Computed values

## Fe4 Hf1 Pd1 (space group F-43m, no. 216), +6.75% shear, axes [110] and [001]
PBEsol+DMFT results
largest lasting moment of a d shell in the paramagnet: 1.625 μB
largest instantaneous moment of a d shell: 2.285 μB
mass enhancement of the quasiparticles: 3.535

## Al2 Ga1 Mn6 Si3 (space group Immm, no. 71)
PBEsol+DMFT results
largest lasting moment of a d shell in the paramagnet: 1.944 μB
largest instantaneous moment of a d shell: 2.560 μB

## Cd1 Pd2 Zr1 (space group Fm-3m, no. 225), keeping the ZrPd2In lattice
PBEsol+DMFT results
largest lasting moment of a d shell in the paramagnet: 0.000 μB
largest instantaneous moment of a d shell: 0.715 μB
mass enhancement of the quasiparticles: 1.008

## Fe3 Mn1 (space group Pm-3m, no. 221)
PBEsol+DMFT results
largest lasting moment of a d shell in the paramagnet: 3.017 μB
largest instantaneous moment of a d shell: 3.365 μB

## L12 CrPd3
PBEsol+DMFT results
remark: not the ground state
largest lasting moment of a d shell in the paramagnet: 4.284 μB
largest instantaneous moment of a d shell: 4.380 μB

## VPd3 (space group Pm-3m)
PBEsol+DMFT results
largest lasting moment of a d shell in the paramagnet: 1.721 μB
largest instantaneous moment of a d shell: 2.438 μB
mass enhancement of the quasiparticles: 2.579

## Ir2 Mn1 (space group Cmmm, no. 65), ε_[010] = +1.2%, uniaxial
PBEsol+DMFT results
largest lasting moment of a d shell in the paramagnet: 2.641 μB
largest instantaneous moment of a d shell: 3.116 μB

## CrAu5 (space group Cmmm), -1.5% biaxial strain in the (001) plane
PBEsol+DMFT results
largest lasting moment of a d shell in the paramagnet: 4.464 μB
largest instantaneous moment of a d shell: 4.528 μB

## Co1 Cu2 N1 Pd1 (space group P4/mmm, no. 123), (001) biaxial strain, ε = -1.5%
PBEsol+DMFT results
remark: doubtful: differences from other cells or methods may come from unequal k-meshes, smearings or other settings
largest lasting moment of a d shell in the paramagnet: 1.336 μB
largest instantaneous moment of a d shell: 1.683 μB

## C1 Hf2 Rh6 (space group Fm-3m, no. 225)
PBEsol+DMFT results
largest lasting moment of a d shell in the paramagnet: 0.079 μB
largest instantaneous moment of a d shell: 1.258 μB
mass enhancement of the quasiparticles: 1.157

## Sr2Ru (space group Fm-3m)
PBEsol+DMFT results
largest lasting moment of a d shell in the paramagnet: 0.374 μB
largest instantaneous moment of a d shell: 1.229 μB
mass enhancement of the quasiparticles: 1.705

## Ni2AuZn (space group C2/m)
PBEsol+DMFT results
largest lasting moment of a d shell in the paramagnet: 0.231 μB
largest instantaneous moment of a d shell: 0.972 μB
mass enhancement of the quasiparticles: 1.951

## VW (space group Fd-3m)
PBEsol+DMFT results
largest lasting moment of a d shell in the paramagnet: 0.209 μB
largest instantaneous moment of a d shell: 1.849 μB
mass enhancement of the quasiparticles: 1.206

## NbO (space group Pm-3m), +1% uniaxial strain along [111]
PBEsol+DMFT results
largest lasting moment of a d shell in the paramagnet: 0.080 μB
largest instantaneous moment of a d shell: 1.583 μB
mass enhancement of the quasiparticles: 1.132

## Co3 Fe2 Ge1 (space group P-3m1, no. 164)
PBEsol+DMFT results
largest lasting moment of a d shell in the paramagnet: 2.580 μB
largest instantaneous moment of a d shell: 2.781 μB

## V2C (space group P-31m)
PBEsol+DMFT results
largest lasting moment of a d shell in the paramagnet: 0.097 μB
largest instantaneous moment of a d shell: 1.790 μB
mass enhancement of the quasiparticles: 1.222

## L12 Pd3Sn
PBEsol+DMFT results
largest lasting moment of a d shell in the paramagnet: 0.000 μB
largest instantaneous moment of a d shell: 0.673 μB
mass enhancement of the quasiparticles: 1.027

## Nb (space group Im-3m, no. 229)
PBEsol+DMFT results
largest lasting moment of a d shell in the paramagnet: 0.142 μB
largest instantaneous moment of a d shell: 1.746 μB
mass enhancement of the quasiparticles: 1.128

## C54-TiSi2, ε_[001] = +2.4%, uniaxial
PBEsol+DMFT results
largest lasting moment of a d shell in the paramagnet: 0.088 μB
largest instantaneous moment of a d shell: 1.640 μB
mass enhancement of the quasiparticles: 1.099

## ZrVP (space group P-62m)
PBEsol+DMFT results
largest lasting moment of a d shell in the paramagnet: 0.694 μB
largest instantaneous moment of a d shell: 1.979 μB
mass enhancement of the quasiparticles: 1.562

## Pd2AgSn (space group Fm-3m)
PBEsol+DMFT results
largest lasting moment of a d shell in the paramagnet: 0.012 μB
largest instantaneous moment of a d shell: 0.654 μB
mass enhancement of the quasiparticles: 1.016

## 3R-NbS2 (space group R3m)
PBEsol+DMFT results
largest lasting moment of a d shell in the paramagnet: 0.270 μB
largest instantaneous moment of a d shell: 1.690 μB
mass enhancement of the quasiparticles: 1.178

## CuMoO4-III, -4.5% biaxial strain in (010), no Poisson relaxation
PBEsol+DMFT results
remark: not the ground state
largest lasting moment of a d shell in the paramagnet: 0.827 μB
largest instantaneous moment of a d shell: 0.946 μB

## WMo2Pt (space group P42/mmc)
PBEsol+DMFT results
largest lasting moment of a d shell in the paramagnet: 0.133 μB
largest instantaneous moment of a d shell: 1.772 μB
mass enhancement of the quasiparticles: 1.079